{"formula": "tetragonal LaAuAl3", "sg": "No. 107", "case": "(112) face, slab: large", "xc": "RPBE", "Ead of O using RPBE [eV]": -1.821}
{"formula": "ZnAuB4C16N16", "sg": "C2/m", "xc": "HSE06 hybrid DFT", "calculated Eg [eV]": 2.94}
{"formula": "cubic Al4GeS4", "sg": "No. 216", "case": "neutral V_S defect", "xc": "r2SCAN meta-GGA", "net moment change per monovacancy (ΔM_vac) [Bohr magnetons]": 0.00}
{"formula": "monoclinic Lu7CoW8O32", "sg": "No. 5", "xc": "r2SCAN+U", "V/N [Å3/atom]": 11.8}